hcp Tb [P63/mmc] by LAK => bulk elastic modulus 42 GPa; vs experiment: bulk modulus = 38.7 GPa (α, close-packed hexagonal, 300 K)
Tl-2212 [I4/mmm, #139] by r2SCANh => computed Eg (direct) 1.42 eV